- a-Ga-Zn-O (cation ratio Ga:Zn = 5:1), Ga atom (bonded to 4 O; to 5 O without the defect; 3.69 Å from the defect) at an O vacancy with one H 3.9 Å away (charge +1; as H on metal; the missing O was bonded to 3 Ga; the metals nearest to the vacant site are Ga at 1.8 Å, Ga at 2.1 Å, Ga at 2.4 Å, Ga at 2.9 Å and Ga at 3.2 Å): LAK on r2SCAN geometries (remark: such values missed their lab check; a learned potential made the glass) NQCC C_Q for Ga-71 -20.8 MHz
- a-In-Ga-O (cation ratio In:Ga = 1:5), Ga atom (bonded to 4 O; 3.87 Å from the defect) at an O vacancy holding two H (charge 0; as two H on metals; the missing O was bonded to 3 Ga; nearest metals Ga at 1.9 Å, Ga at 2.0 Å, Ga at 2.1 Å, Ga at 3.7 Å and Ga at 3.9 Å): LAK on r2SCAN geometries (remark: such values missed their lab check; a learned potential made the glass) NQCC C_Q for Ga-71 23.9 MHz
- a-Ga-Zn-O (cation ratio Ga:Zn = 1:1), Ga atom (bonded to 6 O; to 5 O without the defect; 3.91 Å from the defect) at an O vacancy (charge +2; the missing O was bonded to 4 Zn; nearest metals Zn at 2.3 Å, Zn at 2.5 Å, Zn at 2.7 Å, Zn at 2.7 Å and Ga at 3.3 Å): r²SCAN (remark: such values missed their lab check; a learned potential made the glass) NQCC C_Q for Ga-71 -26.9 MHz, asymmetry parameter of the nuclear quadrupole interaction 0.25
- a-In-Ga-O (cation ratio In:Ga = 1:2), Ga atom (bonded to 4 O; 3.45 Å from the defect) at an O vacancy holding one H (charge +1; as H on metal; the missing O was bonded to 1 In and 2 Ga; nearest metals Ga at 1.9 Å, In at 2.2 Å, Ga at 2.3 Å, Ga at 3.1 Å and Ga at 3.7 Å): HSE06 on r2SCAN geometries (remark: such values missed their lab check; a learned potential made the glass) NQCC C_Q for Ga-71 -10.3 MHz
- a-Ga2O3, Ga atom (bonded to 4 O; 3.26 Å from the defect) at an O vacancy holding two H (charge +2; as one H on metal and a hydroxyl; the missing O was bonded to 3 Ga; nearest metals Ga at 1.7 Å, Ga at 2.1 Å, Ga at 2.9 Å, Ga at 3.3 Å and Ga at 3.4 Å): HSE06 on r2SCAN geometries (remark: such values missed their lab check; a learned potential made the glass) NQCC C_Q for Ga-71 -21.8 MHz
- a-In-Ga-O (cation ratio In:Ga = 3:1), Ga atom (bonded to 4 O; 2.83 Å from the defect) at an O vacancy holding one H (charge +1; as H on metal; the missing O was bonded to 3 In; nearest metals In at 2.2 Å, In at 2.5 Å, In at 2.6 Å, In at 2.8 Å and Ga at 3.0 Å): r²SCAN (remark: such values missed their lab check; a learned potential made the glass) NQCC C_Q for Ga-71 -7.9 MHz, asymmetry parameter of the nuclear quadrupole interaction 0.66
- a-Ga-Zn-O (cation ratio Ga:Zn = 2:1), Ga atom (bonded to 4 O and 1 H; to 4 O without the defect; 1.62 Å from the defect) at an O vacancy holding one H (charge +1; as H on metal; the missing O was bonded to 2 Ga and 1 Zn; nearest metals Ga at 1.6 Å, Zn at 1.9 Å, Ga at 2.1 Å, Zn at 3.4 Å and Zn at 3.7 Å): r²SCAN (remark: such values missed their lab check; a learned potential made the glass) NQCC C_Q for Ga-71 -16.4 MHz, asymmetry parameter of the nuclear quadrupole interaction 0.21
- non-crystalline In–Ga–Zn oxide with [In]:[Ga]:[Zn] = 2:3:1, Ga atom (bonded to 4 O; 3.48 Å from the defect) at an O vacancy holding two H (charge 0; as two H on metals; the missing O was bonded to 2 In and 2 Ga; nearest metals Ga at 2.2 Å, In at 2.3 Å, In at 2.4 Å, Ga at 2.5 Å and In at 3.4 Å): HSE06 on r2SCAN geometries (remark: such values missed their lab check; a learned potential made the glass) NQCC C_Q for Ga-71 -8.2 MHz
- amorphous In-Ga-Zn oxide (In:Ga:Zn = 3:2:1), Ga atom (bonded to 5 O; 3.21 Å from the defect) at an O vacancy holding one H (charge -1; as H on metal; the missing O was bonded to 2 In and 2 Ga; nearest metals Ga at 1.6 Å, Ga at 1.7 Å, In at 2.5 Å, In at 2.9 Å and In at 3.5 Å): HSE06 on r2SCAN geometries (remark: such values missed their lab check; a learned potential made the glass; metals trap two of the electrons, and in HSE06 such forms are almost never as stable as charge +1; includes a lasting rearrangement of the glass) NQCC C_Q for Ga-71 6.2 MHz
- a-In-Ga-O (cation ratio In:Ga = 2:1), Ga atom (bonded to 4 O; 2.88 Å from the defect) at an O vacancy (charge +2; the missing O was bonded to 2 In and 1 Ga; nearest metals In at 2.2 Å, In at 2.2 Å, Ga at 2.9 Å, In at 3.1 Å and Ga at 3.2 Å): LAK on r2SCAN geometries (remark: such values missed their lab check; a learned potential made the glass) NQCC C_Q for Ga-71 -13.7 MHz
- amorphous In-Ga-Zn oxide (In:Ga:Zn = 1:4:1), Ga atom (bonded to 6 O at 1.84 to 2.12 Å), defect-free, quenched sample 8: LAK on r2SCAN geometries (remark: such values missed their lab check; a learned potential made the glass) NQCC C_Q for Ga-71 -26.5 MHz
- non-crystalline In–Ga–Zn oxide with [In]:[Ga]:[Zn] = 1:2:1, Ga atom (bonded to 5 O; 2.99 Å from the defect) at interstitial H (charge -1; as a hydroxyl; nearest metals In at 2.6 Å, In at 2.6 Å, Ga at 2.7 Å, Ga at 2.8 Å and Ga at 3.0 Å): r²SCAN (remark: such values missed their lab check; a learned potential made the glass; metals trap two of the electrons, and in HSE06 such forms are almost never as stable as charge +1; includes a lasting rearrangement of the glass) NQCC C_Q for Ga-71 4.8 MHz, asymmetry parameter of the nuclear quadrupole interaction 0.45